DFT results

Task: estimate the PBE result for tetragonal AsNa3S4 (P-42_1c) (fixed Na3AsSe4 cell).
Answer: avg. NN distance rNN 2.493 Å and d_avg (S site to first-shell neighbours) 2.211 Å

Task: estimate the PBEsol result for cubic GeRu (Pm-3m) (fixed RuSi cell).
Answer: avg. NN distance rNN 2.521 Å and mean distance d_avg of the 8 nearest atoms from the Ge site 2.521 Å